Calculated properties

crystal, space group, method, shear elastic modulus [GPa], Young's modulus [GPa], Poisson's ratio (μ), volumetric mass density [g cm⁻³], B [GPa], universal anisotropic index, expt.
MgFe2(PO4)2(OH)2·8H2O, P-1, r2SCAN+U, 30.7, 77.6, 0.26, 2.39, 52.7, 0.62, density 2.38 g/cm³ (ushkovite)